formula	space group	theory	mean atomic volume [Å^3/atom]
Ga2 Ir1 Sc6	Immm	r²SCAN	20.4
B5 Ir2 Rh1 W2	Imm2	r²SCAN	10.6